Calculated properties

compound  symmetry  system  theory  binding energy for single-C insertion [eV]  volume change on inserting one C atom [Å³]  change in total magnetization of the cell upon insertion of one C atom [Bohr magnetons]
Fe2CoSn  F-43m  carbon in an interstitial position (C_i)  r2SCAN  -1.89  6.6  -1.1